First-principles data

hydroxylated monoclinic HfO2(001), with 7.6 bridging OH per nm², then modified (OH replaced by F: 0.9 per nm²), recoil ejection of F from the surface, 9.518 eV F recoil perpendicular to and away from the surface, site 0.60 Å below the outermost atom, 2 F–Hf surface bonds, cell area 1.06 nm², 0 K, one run
functional: r2SCAN molecular dynamics
remark: the fragment may still share charge with the slab where its flight was stopped
potential energy change at 5.58 fs: 0.98 eV
potential energy change at 11.61 fs: 2.48 eV
potential energy change at 17.13 fs: 3.49 eV
potential energy change at 24.39 fs: 4.37 eV
potential energy change at 32.31 fs: 5.03 eV
potential energy change at 39.35 fs: 5.41 eV

clean Cu(111), one impact of a neutral 35 eV Ar atom, impact along the surface normal, target point offset 0.1 Å from the center of the largest top-layer opening, initial lateral distances 1.36 and 1.47 Å to top Cu atoms, substrate temperature 0 K, depths referenced to the highest host atom, positive inward
functional: r2SCAN molecular dynamics
remark: one trajectory, not a mean
potential energy change at 1 fs: -0.03 eV
potential energy change at 6 fs: 0.01 eV
potential energy change at 11 fs: 0.37 eV
potential energy change at 16.1 fs: 1.93 eV
potential energy change at 21.4 fs: 7.50 eV
potential energy change at 26.3 fs: 16.64 eV